Relaxed structures from a DFT study of the aqueous cleavage of the Si-O bond of Si(OCH3)2(CH2OC(O)(CH2CH2CH3))-OCH3 by acid hydrolysis with H3O⁺; 3 further explicit waters

They can include metastable forms and fragments. Learned potentials proposed many of the starting structures.

The products' complex (8 C, 27 H, 9 O and 1 Si atoms, charge +1, singlet), relaxed in B3LYP-D4 in a continuum of water:
45
pbc="F F F"
C 3.045 1.616 -0.659
C 2.192 2.687 -1.338
C 1.293 3.459 -0.363
C 0.303 2.628 0.407
O 0.098 2.721 1.608
O -0.39 1.763 -0.344
C -1.44 1.008 0.319
Si -0.878 0.061 1.842
O -1.716 -1.354 1.751
C -1.704 -2.389 2.747
O 0.726 -0.281 1.742
C 1.772 0.026 2.672
O -1.749 -1.249 -2.683
C -1.695 -2.214 -3.752
O -1.27 0.714 3.291
O -2.773 -2.343 -0.57
O 1.508 -1.867 -0.335
O 0.417 -0.333 -2.149
H 3.685 1.099 -1.391
H 2.419 0.854 -0.169
H 3.698 2.058 0.111
H 1.577 2.239 -2.134
H 2.842 3.424 -1.837
H 0.698 4.207 -0.917
H 1.893 4.004 0.379
H -1.812 0.321 -0.449
H -2.256 1.699 0.583
H -2.133 -2.019 3.69
H -2.312 -3.223 2.373
H -0.675 -2.74 2.925
H 1.847 1.112 2.823
H 1.587 -0.468 3.637
H 2.715 -0.345 2.248
H -1.278 -1.711 -4.633
H -1.06 -3.067 -3.47
H -2.715 -2.559 -3.97
H -0.939 1.608 3.472
H -3.732 -2.206 -0.52
H -0.678 -0.79 -2.408
H -2.41 -1.952 0.262
H -2.158 -1.658 -1.848
H 1.075 -2.731 -0.265
H 1.243 -1.373 0.477
H 0.855 -0.951 -1.478
H 0.285 0.514 -1.677

The products' complex (8 C, 27 H, 9 O and 1 Si atoms, charge +1, singlet), relaxed in B3LYP-D4 in a continuum of water:
45
pbc="F F F"
C 3.061 1.624 -0.636
C 2.207 2.682 -1.333
C 1.284 3.449 -0.377
C 0.303 2.612 0.398
O 0.097 2.708 1.597
O -0.387 1.736 -0.348
C -1.44 0.987 0.319
Si -0.884 0.05 1.851
O -1.734 -1.356 1.779
C -1.741 -2.375 2.791
O 0.718 -0.304 1.746
C 1.771 0.006 2.67
O -1.759 -1.25 -2.727
C -1.72 -2.216 -3.785
O -1.26 0.723 3.296
O -2.769 -2.397 -0.55
O 1.503 -1.79 -0.382
O 0.439 -0.286 -2.13
H 3.718 1.111 -1.356
H 2.437 0.859 -0.151
H 3.698 2.078 0.141
H 1.611 2.225 -2.139
H 2.855 3.426 -1.825
H 0.681 4.179 -0.945
H 1.868 4.013 0.365
H -1.81 0.292 -0.444
H -2.256 1.681 0.573
H -2.173 -1.986 3.725
H -2.356 -3.208 2.425
H -0.718 -2.735 2.982
H 1.867 1.094 2.792
H 1.574 -0.459 3.648
H 2.705 -0.395 2.257
H -1.317 -1.72 -4.679
H -1.072 -3.068 -3.519
H -2.735 -2.581 -4.001
H -0.923 1.617 3.463
H -3.731 -2.299 -0.492
H -0.516 -0.701 -2.391
H -2.417 -1.989 0.276
H -2.155 -1.662 -1.906
H 1.088 -2.666 -0.345
H 1.239 -1.332 0.454
H 0.882 -0.927 -1.445
H 0.268 0.553 -1.645
